First-principles data

At the DFT (PBEsol) level, CaCu₂Al(101̄0) surface (P6₃/mmc) (7.3 Å film) shows an E_vac − EF of 3.20 eV.